Simulation summary

Zr8C4O (P-4m2, no. 115)
functional: r²SCAN
lattice constant a: 4.636 Å
cell parameter along the c axis: 9.584 Å
ρ: 6.399 g/cm^3
average nearest-neighbour interatomic distance: 2.278 Å

Ba3In2Bi4 (C2/m), +0.5% uniaxial strain along [001]
functional: r²SCAN
lattice constant a: 18.01 Å
b lattice parameter: 4.898 Å
cell parameter along the c axis: 8.449 Å
ρ: 6.953 g/cm^3
average nearest-neighbour interatomic distance: 3.202 Å
shortest In nearest-neighbour distance: 2.970 Å